With RPBE, we obtain for Ni at the Σ9 (114)[1-10] symmetric tilt boundary in body-centred cubic W (solute coverage 1.17 atoms/nm²) (remark: the same calculation in r2SCAN missed its lab check) a segregation energy from its most stable site in bulk W (negative if bound) (most stable site) of -1.44 eV.